Simulation summary

cyclo[C(CCH)CCHCHCHCH]* → cyclo[C(C)CCHCHCHCH]* + CH* on the Ru(101̄5) surface | optB88-vdW//rev-vdW-DF2 (remark: not checked against measurements) | ΔE of reaction with adsorbates at infinite separation -0.20 eV
uncovered Ir(111) surface, reaction SiH4 → SiH3* + H* (dissociative adsorption), surface cell area 1.02 nm² | r²SCAN+rVV10 (remark: not checked against measurements; other bonds change too) | overall reaction energy, from the separated reactants to the product -2.78 eV